DFT results

Mn<sub>2</sub>LaBSi<sub>2</sub> [P4/mmm, #123], Sn<sub>Si</sub> center, on 1 of 8 sublattice sites by r²SCAN+rVV10 => D(E) averaged from about 0.4 eV below to about 0.4 eV above E<sub>F</sub> 0.353 states/eV per atom, spin polarization near E<sub>F</sub> -13.76 %, net spin magnetisation per cell 21.49 Bohr magnetons, largest local spin magnetic moment μ<sub>spin</sub> 2.857 Bohr magnetons
RhPdLa<sub>2</sub> [Pm, #6] by LAK => theoretical VBM–CBM gap 0.00 eV
CoMn<sub>2</sub>O<sub>6</sub>, Fe<sub>Mn</sub> center in a sheet, doped with 25% iron by PBEsol (remark: not the ground state) => vertical distance between the top and bottom atoms 1.922 angstrom, avg. dopant–NN distance (6 neighbors) 1.860 angstrom, relative variation of the area per atom -0.367 %
Zn<sub>4</sub>YSr<sub>3</sub> [P4/mmm, #123], Va<sub>Zn</sub><sup>0</sup> center (8-fold site), 32-atom supercell, referenced to the pure elements by r2SCAN => formation energy E<sub>f</sub> 0.52 eV
CaZn3In4N4 [I4mm] by PBEsol => theoretical VBM–CBM gap 0.00 eV
HfSTe [P3m1, #156] by optB86b-vdW => theoretical VBM–CBM gap 0.00 eV
Hf<sub>6</sub>GeAs<sub>2</sub> [P-62m, #189] by r2SCAN => mean atomic volume 19.2 A^3/atom
SnNi<sub>7</sub> [Fm-3m, #225], Va<sub>Ni</sub><sup>0</sup> center (next to 12 Ni), Sn-rich limit, 32-atom supercell by r2SCAN => formation energy E<sub>f</sub> 1.75 eV